{"formula": "Ta_6 on monolayer h-BN", "case": "most stable isomer not lying flat on the surface", "xc": "r2SCAN+rVV10", "shortest Ta-Ta distance in the cluster [Å]": 2.47, "d_min(N_surf) [Å]": 2.28, "cluster charge by Bader (QTAIM) partitioning [e]": 1.07, "net Hirshfeld spin moment of the cluster [μ_B]": 0.0, "cluster–support adhesion energy, E_adh (gas-phase cluster fixed in the adsorbed geometry as reference, positive for binding) [eV]": 2.43}